Q: What does DFT-LDA give for a neutral Mn-on-Ga antisite (6-fold site) in MnFe6Ga6 (No. 71) (26 atoms per supercell, pure elements as reference) (remark: doubtful: it includes the strain energy of another functional's geometry)?
A: The formation energy E_f is 1.23 eV.

Q: What does hybrid DFT (HSE06) give for a neutral Cu interstitial in CuZnCr4S8 (No. 119) (28 atoms per supercell, pure elements as reference) (remark: doubtful: it includes the strain energy of another functional's geometry)?
A: The formation energy E_f is -0.03 eV.

Q: What does DFT (r2SCAN) give for a neutral vacant S site (site 7 of 7) in Mg3Zn4S7 (No. 8) (42 atoms per supercell, pure elements as reference)?
A: The formation energy E_f is 4.31 eV.

Task: estimate the DFT (PBEsol) result for a neutral Ca-on-La antisite (site 1 of 2) in CaLa3Te4 (No. 65) (32 atoms per supercell, pure elements as reference).
Answer: formation energy E_f -0.08 eV

Task: estimate the MS-B86bl result for a neutral vacant O site (next to 1 Sc and 1 Zr) in Ba3ScZr2O9 (No. 164) (30 atoms per supercell, pure elements as reference) (remark: doubtful: it includes the strain energy of another functional's geometry).
Answer: formation energy E_f -0.03 eV

Q: What does hybrid DFT (HSE06) give for a neutral vacant In site (site 2 of 2) in In3BiTe4 (No. 139) (32 atoms per supercell, pure elements as reference) (remark: doubtful: it includes the strain energy of another functional's geometry)?
A: The formation energy E_f is 0.21 eV.

Q: What does DFT (r2SCAN) give for a neutral vacant S site in NiTeS2 (No. 166) (28 atoms per supercell, pure elements as reference) (remark: doubtful: a reported test of magnetic order or of stability may not show what is said of it)?
A: The formation energy E_f is 0.33 eV.

Task: estimate the hybrid DFT (HSE06) result for a neutral Zn-on-Ga antisite in Zr2ZnGa3 (R-3m) (24-atom cell, from the pure elements) (remark: doubtful: it includes the strain energy of another functional's geometry).
Answer: formation energy E_f 0.28 eV

Task: estimate the r2SCAN+SOC result for a neutral Pt-on-Y antisite in YPt2Zn (P4/mmm) (32-atom cell, from the pure elements).
Answer: formation energy E_f 2.66 eV

Q: What does hybrid DFT (HSE06) give for a neutral vacant Ru site in Mo2RuAl5 (No. 123) (32 atoms per supercell, pure elements as reference) (remark: doubtful: it includes the strain energy of another functional's geometry)?
A: The formation energy E_f is 0.45 eV.

Q: What does MS0 give for a neutral P-on-Cu antisite in Ca2Mg2CuP3 (No. 194) (48 atoms per supercell, pure elements as reference) (remark: doubtful: it includes the strain energy of another functional's geometry)?
A: The formation energy E_f is 1.43 eV.

Task: estimate the r2SCAN+SOC result for a neutral vacant Pt site in Ti3Pt2PdZn2Al (No. 38) (27 atoms per supercell, pure elements as reference) (remark: doubtful: it includes the strain energy of another functional's geometry).
Answer: formation energy E_f 3.81 eV